Q: What does rev-vdW-DF2 give for the dissociation of MoP(PF₃)₂* into MoP(PF₃)* and PF₃* on Mo/N-terminated β-Mo₂N(001) (remark: this method puts whole depositions too far uphill)?
A: The reaction energy (each species adsorbed separately) is -0.04 eV.

Task: estimate the DFT-r2SCAN result for the 12 O atoms (those within 4 Å of the defect) at interstitial H (charge -1; as H on metal; nearest metals Ga at 1.6 Å, Ga at 2.3 Å, Ga at 2.5 Å, Ga at 2.7 Å and Ga at 3.0 Å) in amorphous InGaZnO_x (In/Ga/Zn molar ratio 2/3/1) (remark: not checked against measurements; a learned potential made the glass; usually not the lowest form at this charge; without the cell's charged background, about 0.2 eV higher per unit of positive charge).
Answer: mean initial-state O 1s binding-energy shift (relative to the same atoms without the defect) -0.16 eV

Task: estimate the transition-state theory on r²SCAN+rVV10 result for a lone Cl ad-atom on Os(0001) (remark: this method missed its lab check on barriers).
Answer: rate per path of hopping in the easiest direction (25 °C) 1.5e+09 s⁻¹, rate per path of hopping in the easiest direction (100 °C) 7.2e+09 s⁻¹, rate per path of hopping in the easiest direction (250 °C) 4.3e+10 s⁻¹ and rate per path of hopping in the easiest direction (400 °C) 1.2e+11 s⁻¹

Task: estimate the rev-vdW-DF2 result for a bilayer of α-In2Se3-type Al2Se3 (fourfold side down) in AbBcA CaAbC stacking (stacking sequence read from the bottom up, capital letters denote anions) (remark: not checked against measurements; rough, as the gap is nearly or fully closed).
Answer: electrostatic potential step (vacuum above minus below) -3300.0 mV, interlayer shear mode of rigid layers 12.6 cm-1 and interlayer breathing mode of rigid layers 26.4 cm-1

Task: estimate the r²SCAN on HSE06 geometries result for F on O's site next to Mg on Hf's site in HfO2 (Pca21) (charge 0, spin 1/2, on the O site with 3 Hf at a mean 2.10 Å, about C1 symmetry, nucleus: Mg with 6 O at 2.08 to 2.30 Å and 1 F at 2.33 Å, part of the defect, 2.1 Å from the atom with the most spin) (remark: this charge is never the stable one; the electron may be partly the host's own).
Answer: quadrupole coupling eQVzz/h of ²⁵Mg 9.02 MHz and net spin on the atom (in its Voronoi cell) -0.005 electrons

Q: What does DFT-r2SCAN give for a metal with a share of the trapped electrons at an O vacancy holding one H (charge -1; with two electrons trapped on metals) in amorphous In-Ga-Zn oxide (In:Ga:Zn = 1:1:4) (remark: such values missed their lab check, which had only other elements; a learned potential made the glass; most sites may ionize in a larger cell; some sites include a lasting rearrangement of the glass; most sites are probably less stable than at charge +1)?
A: The size of the quadrupole coupling C_Q of ¹¹⁵In (mean over 15 sites where that is In) is 252 MHz, the size of the quadrupole coupling C_Q of ¹¹⁵In (lowest of 15 sites where that is In) is 123 MHz, the size of the quadrupole coupling C_Q of ¹¹⁵In (highest of 15 sites where that is In) is 470 MHz, the scatter (1σ) of the size of the quadrupole coupling C_Q of ¹¹⁵In (over 15 sites where that is In) is 93 MHz, the size of the quadrupole coupling C_Q of ¹¹⁵In (mean over the 5 sites where it's bonded to 3 O) is 253 MHz and the size of the quadrupole coupling C_Q of ¹¹⁵In (mean over the 7 sites where it's bonded to 4 O) is 218 MHz.

Task: estimate the rev-vdW-DF2//r²SCAN+rVV10 result for the reaction O-W(NtBu)2(NMe2)* + H → O-W(NtBu)2(NMeCH2)* + H2 (hydrogen abstraction by a radical; following O-H* + W(NtBu)2(NMe2)2 → O-W(NtBu)2(NMe2)* + HNMe2; the grafted W is bonded to one O of the surface) on α-cristobalite SiO₂(101) at a hydroxyl coverage of 4.9 nm⁻² (one OH per silanol Si) (simulation cell of area 1.63 nm²) (remark: not checked against measurements).
Answer: reaction energy (from the separated reactants to the separated products) -0.76 eV, reaction energy (from the separated reactants to the adsorbed products, before desorption) -0.81 eV and desorption energy of the gaseous product 0.05 eV

Task: estimate the HISS result for the Al_{Si}-Hᵢ associate in β-Si₃N₄ (M_tot = 0 μ_B at q = 0, M_tot = 1 μ_B at q = -1, metastable state at q = 0) (remark: a lower electronic state was found; one charge is never the lowest (negative U); from an extrapolated curve; such values missed their lab check).
Answer: relaxation energy (charge -1, from the geometry of charge 0) 2.69 eV

Q: What does DD-r²SCAN give for the Si_{Al}-Si_{Al} associate in AlAs (energetically preferred configuration in each charge state) (remark: not checked against measurements)?
A: The relaxation volume (charge 0) is -5.3 Å³, the slope of the formation energy with tensile biaxial strain in the (001) plane (charge 0, minimum over orientations) is 11 meV/%, the slope of the formation energy with tensile biaxial strain in the (001) plane (charge 0, maximum over orientations) is 35 meV/%, the slope of the formation energy with tensile strain under uniaxial stress along [110] (charge 0, minimum over orientations) is -22 meV/% and the slope of the formation energy with tensile strain under uniaxial stress along [110] (charge 0, maximum over orientations) is 37 meV/%.

Task: estimate the RPBE//rev-vdW-DF2 result for H loss from cyclo[CH(O)CHCHCHCH]* to the surface, giving cyclo[CCHCH(O)CHCH]* + H*, on Rh(100) (remark: not checked against measurements).
Answer: reaction energy (each species adsorbed separately) 0.59 eV

Task: estimate the harmonic transition-state theory on rev-vdW-DF2 result for the reaction SiH3Cl* → SiH3* + Cl* on Ru/Si-terminated CsCl-type RuSi(110) precovered with 3.1 PF3 per nm² (0.97 nm² cell) (remark: this method missed its lab check on clean surfaces' barriers; it may split as it lands; the barrier may be too high, as the path starts above the reactants' lowest state).
Answer: log10 of the forward rate constant in s⁻¹ (200 °C) 4.9, log10 of the forward rate constant in s⁻¹ (300 °C) 6.3 and log10 of the forward rate constant in s⁻¹ (400 °C) 7.2

Q: What does PBEsol ΔSCF on r²SCAN+rVV10 geometries give for a surface Ta atom (bonded to 10 Ta, and to 2 Cl of the adsorbate; 0.1 Å above the adsorbate-free surface's top heavy atom; one of 2 alike) beside reacted MoCl5 (split into Mo (on Ta) and 5 × Cl (on Ta)) on clean Ta(110) (adsorbed at an areal density of 0.81/nm²) (remark: its lab check passed, but had no case like this; other products may be lower)?
A: The core-level Ta 4f7/2 binding energy (from the Fermi level, calibrated to one measured line) is 22.22 eV and the core-level Ta 4f7/2 binding-energy shift (relative to the substrate's own line) is 0.65 eV.

Task: estimate the DFT-HSE06 result for Li on Al's site next to O on N's site in wurtzite AlN (P63mc) (charge 0, spin 1/2, about Cs symmetry, nucleus: N with 3 Al at 1.82 to 1.85 Å and 1 Li at 1.92 Å, 3.31 Å from the atom with the most spin, mean of 2 alike) (remark: the sign means little, as η is near 1).
Answer: quadrupole coupling eQVzz/h of ¹⁴N -0.52 MHz and field-gradient asymmetry η 0.92

Q: What does rev-vdW-DF2//r²SCAN+rVV10 give for the etch step Br2(g) → Br (held as an anion, near the surface but with no covalent bond to it) + Br (on a further Si and a further Si), with the surface's Si-Si parted (the first reaction of Br2 near the Si-Si back bond of (*Si)2(*SiH)SiBr) on Si(100)-2×1 with the dangling bond of every dimer atom saturated by one H (in-plane cell area of 1.18 nm²) (remark: r2SCAN+rVV10 missed its lab check on barriers; another bond may react more easily)?
A: The activation barrier (from the adsorbed state) is 0.28 eV, the transition-state energy (relative to the separated reactants) is -0.14 eV, the reverse barrier is -0.02 eV and the overall barrier (largest rise from any state to a later one) is 0.30 eV.

Q: What does PBEsol on rescaled r²SCAN geometries give for the Ti-N pair (Ti on Al's site and interstitial N) in CuAl2 (I4/mcm) (θ phase structure, 96-site supercell, 3.74 Å apart, sharing 1 host neighbour, N beside 4 Al) (remark: not checked against measurements)?
A: The binding energy (positive if they attract) is -0.037 eV.

Task: estimate the DD-PBE0 on HSE06 geometries result for Hf on Zr's site next to Ti on Zr's site in monoclinic ZrO2 (P21/c) (charge -1, spin 1/2, about C1 symmetry, nucleus: Zr with 7 O at 2.06 to 2.29 Å, 3.43 Å from the atom with the most spin) (remark: not checked against measurements).
Answer: quadrupole coupling eQVzz/h of ⁹¹Zr -20.1 MHz

Task: estimate the rev-vdW-DF2//r²SCAN+rVV10 result for the reaction AsH2C(CH3)3(g) → AsHC(CH3)3* + H* (dissociative adsorption; AsHC(CH3)3 goes to the Ga atom and H to the As atom) at the two atoms of one dimer (bare Ga and bare As) on α phase of the clean GaAs(001)-c(4×4) surface (dimer at the centre of its block, simulation cell of 1.28 nm²) (remark: r2SCAN+rVV10 missed its lab check on barriers).
Answer: activation barrier (from the adsorbed state) 1.20 eV, transition-state energy (relative to the separated reactants) 0.29 eV and reverse barrier 0.99 eV

Q: What does RPBE at r²SCAN's lattice give for the N_{O}-Zn_{Cu} associate in cuprite Cu₂O (charge 0, C3v symmetry, local vibrational mode: the 2nd highest of 2, 2-fold degenerate) (remark: its lab check passed, but had no case like this)?
A: The harmonic wavenumber is 699 cm-1.

Q: What does r²SCAN molecular dynamics give for one impact of a neutral 25 eV Ar atom on bare α-Al2O3(0001) (incident along the normal, on a line that passes 0.74 Å from O 0.1 Å below the top and 1.36 Å from Al at the top, slab at 0 K, depths below the host's highest atom, negative above it) (remark: the total energy wasn't well conserved; one trajectory, not a mean)?
A: The kinetic energy of the slab (at 72 fs) is 7.55 eV, the kinetic energy of the slab (at 90.6 fs) is 8.51 eV, the kinetic energy of the slab (at 109.1 fs) is 11.74 eV, the kinetic energy of the slab (at 126.5 fs) is 10.73 eV, the kinetic energy of the slab (at 142.9 fs) is 9.83 eV and the kinetic energy of the slab (at 185.5 fs) is 7.36 eV.

Q: What does r²SCAN+rVV10 give for the reaction Si-H + H2 → Si-H + H2 of one molecule with one Si-H bond in a-SiCN:H with 21 at.% H (modeled as Si₄₆N₃₂C₂₆H₂₈) (single site chosen for low TS energy, bond length: 1.49 Å, attacked Si coordination: 1 H + 1 N + 2 C, leaving H coordination: 1 Si) (remark: the glass is a bond-switching model; other bonds change too; this glass's gap and easiest reactions may be those of defects)?
A: The zero-point correction to the transition-state energy (relative to the free gas and the empty glass) is 0.10 eV.

Task: estimate the DFT-r2SCAN result for an O atom (bonded to 2 In and 2 Zn; 3.31 Å from the defect) at an O vacancy (charge +2; the missing O was bonded to 3 In and 1 Zn; nearest metals In at 2.5 Å, In at 2.6 Å, Zn at 2.7 Å, In at 2.9 Å and In at 3.4 Å) in amorphous In-Ga-Zn oxide (In:Ga:Zn = 3:1:1) (remark: not checked against measurements; a learned potential made the glass; without the cell's charged background, about 0.2 eV higher per unit of positive charge; with the core hole its sign may differ).
Answer: initial-state O 1s binding-energy shift (relative to its element's mean in the defect-free film) -0.06 eV and initial-state O 1s binding-energy shift (relative to the same atom without the defect) 0.23 eV

Task: estimate the HSE06 on r²SCAN geometries result for MgZnO₂ (Pmc21) with 12.5% of the Zn sites occupied by Sb (2.6×10²¹ cm⁻³) (chemically ordered alloy, neutral supercell dopants, host r2SCAN lattice constants, m site symmetry, SOC neglected) (remark: not checked against measurements; the host is distorted throughout the cell; another form is close in energy, and other methods may prefer it).
Answer: theoretical mean energy of the second-lowest majority-spin impurity band in the gap (above the valence band edge) 3.56 eV, theoretical bottom of the second-lowest majority-spin impurity band in the gap (above the valence band edge) 3.35 eV, theoretical top of the second-lowest majority-spin impurity band in the gap (above the valence band edge) 3.72 eV, filling of the second-lowest majority-spin impurity band in the gap 100 %, share on Sb of the second-lowest majority-spin impurity band in the gap 53 % and share on Sb's neighbors of the second-lowest majority-spin impurity band in the gap 29 %

Q: What does DFT-r2SCAN give for Rh_{Ge} in rutile GeO₂?
A: The distance from the Rh atom to its nearest neighbour, O (charge +1) is 1.93 Å, the displacement of the Rh atom from the lattice site (charge +1) is 0.00 Å, the distance from the Rh atom to its nearest neighbour, O (charge 0) is 1.94 Å, the displacement of the Rh atom from the lattice site (charge 0) is 0.00 Å, the distance from the Rh atom to its nearest neighbour, O (charge -1) is 1.98 Å and the displacement of the Rh atom from the lattice site (charge -1) is 0.00 Å.

Task: estimate the TASK result for O_i near Al₂O₃/Ga-terminated GaAs(001) (2.4 Å into the GaAs from interface 2, the lower cation-terminated (001) face of GaAs against Al2O3, bonded to 1 As + 1 Ga at charge 0, bonded to 4 Ga at charge -2) (remark: one site in one model; its depth differs with its charge; the same calculation in HSE06 missed its lab check).
Answer: effective correlation energy U (charge -1) -2.86 eV